Formula	Symmetry	Case	Method	Remark	Result
Cu8Ge	I4/mmm	Co substituting for Cu (next to 10 Cu and 2 Ge), 1 in 24	r²SCAN	-	electronic density of states near the Fermi level (within about 0.4 eV) 0.327 states/eV per atom; near-E_F spin polarization -6.39 %
rock-salt TiC	Fm-3m	Re substituting for Ti, 6.25% Re	r²SCAN	-	electronic density of states near the Fermi level (within about 0.4 eV) 0.254 states/eV per atom
tantalum disulphide	R-3m	indium-for-tantalum substitution (InTa), 8.33% In doping	HSE06+D3(BJ)	doubtful: the cells may differ in a second way, such as a distortion that only some of them made, so their differences needn't come from the stated change	electronic density of states near the Fermi level (within about 0.4 eV) 0.186 states/eV per atom
LaRu2Sb2	P4/nmm	neutral lanthanum vacancy (VLa), 30-atom simulation cell	rMS-RPBEl	-	electronic density of states near the Fermi level (within about 0.4 eV) 0.636 states/eV per atom
Nb2S	C2/m	chlorine-for-sulfur substitution (ClS) (site 1 of 2), 1 in every 12 substituted	optB88-vdW	-	electronic density of states near the Fermi level (within about 0.4 eV) 0.597 states/eV per atom
TiTaRu2	Cmmm	Nb substituting for Ti (site 2 of 2), 1 in 6	HSE06	-	electronic density of states near the Fermi level (within about 0.4 eV) 0.616 states/eV per atom
WTiC2	P31m	niobium-for-titanium substitution (NbTi) (3-fold site), 1 in every 9 substituted	PBEsol	-	electronic density of states near the Fermi level (within about 0.4 eV) 0.466 states/eV per atom
TiS	P-6m2	W substituting for Ti, 1 in 18	rev-vdW-DF2	-	electronic density of states near the Fermi level (within about 0.4 eV) 0.385 states/eV per atom
rock-salt HfC	Fm-3m	Re substituting for Hf, 1 in 16	optB88-vdW	-	electronic density of states near the Fermi level (within about 0.4 eV) 0.271 states/eV per atom
Mo2RhPt	P4/mmm	neutral molybdenum-on-platinum antisite defect (MoPt), 32-atom simulation cell	r²SCAN	-	electronic density of states near the Fermi level (within about 0.4 eV) 0.681 states/eV per atom
TiNiSi4	C2/m	neutral Ni vacancy, 36-atom cell	PBEsol	-	electronic density of states near the Fermi level (within about 0.4 eV) 0.383 states/eV per atom
TaPd5Al	P4/mmm	zirconium-for-tantalum substitution (ZrTa), 1 in every 4 substituted	mBEEF	-	electronic density of states near the Fermi level (within about 0.4 eV) 0.218 states/eV per atom
Y4SiAs2Se	I-4m2	-	r2SCAN+SOC	-	electronic density of states near the Fermi level (within about 0.4 eV) 0.162 states/eV per atom
YRu2GeP	I4mm	-	HSE12	-	electronic density of states near the Fermi level (within about 0.4 eV) 0.263 states/eV per atom
Nb2CN	P-6m2	neutral niobium vacancy (VNb) (next to 6 N), 32-atom simulation cell	LAK	-	electronic density of states near the Fermi level (within about 0.4 eV) 0.381 states/eV per atom
Ba2AuZn3	Fmmm	Cd substituting for Au, 1 in 4	PBEsol+D3(BJ)	-	electronic density of states near the Fermi level (within about 0.4 eV) 0.738 states/eV per atom